normal As-As bond close to the interface between Al2O3 and the As-terminated GaAs(001) surface, 1.0 Å into the GaAs from interface 1, the upper As-terminated (001) face of GaAs against Al2O3, total charge 0, reaction: As-As + NH3 → As-NH2 + H-As / r2SCAN + transition-state theory with a kT/h prefactor (remark: one path at one site in one model; not checked against measurements) / log10 of the zero-point-corrected forward rate per second (at 125 °C): -10.3 / log10 of the zero-point-corrected forward rate per second (at 400 °C): -0.6
gas-phase silyl group transfer between RhCl(PF3)2 and SiHCl3 producing Rh(SiCl3)(PF3)2 and HCl / PW6B95-D3(BJ)//ωB97X-D3(BJ) (remark: not checked against measurements) / transition-state enthalpy at 298 K (relative to the separated reactants, singlet path, step 2 of 2): -9.6 kJ/mol
clean m-ZrO2(-111), N atom (bonded to 2 H and N, and to Zr of the surface; donating an H bond to O) of intact adsorbed N2H4, surface coverage 0.75 nm⁻² / r2SCAN+rVV10 / shortest bond length N-H: 1.02 Å / longest bond length N-H: 1.04 Å / bond length N-N: 1.45 Å / bond length N-Zr (to the surface): 2.48 Å / hydrogen-bond length from H to its acceptor (donated to O): 1.88 Å / height above the adsorbate-free surface's top heavy atom: 0.9 Å
zinc-blende-type Zn0.67Mg0.33O alloyed with Ca at a cation fraction of 8.33%, zero stress, one Zn28Mg16Ca4O48 special quasirandom structure (SQS) / r2SCAN+rVV10 / effective coordination number of O: 3.9 / mean bond length of O: 1.981 Å